DFT results

Ge, P_Ge–Sn_Ge center, at the experimental lattice parameters, charge state +1, C_3v symmetry | PBEsol | P–Ge separation averaged over 3 neighbours of the defect's phosphorus atom (64-site supercell, single-k-point sampling): 2.405 Å